monoclinic WTiO4 (#14) by r2SCAN → formation energy from the elements -2.6 eV atom⁻¹
monoclinic Y2O3 (#12) by PBE → formation energy from the elements -3.5 eV atom⁻¹; vs experimental value: Y2O3 (C-type, Ia-3): formation enthalpy = -1905 kJ/mol, or -3.949 eV/atom
CaLu2HfO6 (P21) by r2SCAN → formation energy from the elements -3.7 eV atom⁻¹
K2BaCl4 (I-42d) by PBE → formation energy from the elements -2.2 eV atom⁻¹
orthorhombic TlPt2Ca2 (#71) by r2SCAN → formation energy from the elements -0.8 eV atom⁻¹
monoclinic V4Co2O13 (#12) by r2SCAN+U → formation energy from the elements -2.0 eV atom⁻¹
trigonal Eu2SeCl2 (#164) by r2SCAN+rVV10 → formation energy from the elements -2.6 eV atom⁻¹
monoclinic Cr3B2O6 (#10) by r2SCAN+U → formation energy from the elements -2.2 eV atom⁻¹
tetragonal Ru5Nb4Ce (#83) by PBE → formation energy from the elements -0.2 eV atom⁻¹
tetragonal AuNaI2 (#111) by r2SCAN+rVV10 → formation energy from the elements -0.7 eV atom⁻¹
tetragonal Fe3Li5N4 (#121) by r2SCAN → formation energy from the elements -0.4 eV atom⁻¹
orthorhombic In2Au (#64) by r2SCAN → formation energy from the elements -0.3 eV atom⁻¹; vs experimental value: In2Au (Fm-3m): formation enthalpy = -18 kcal/mol (298.15 K)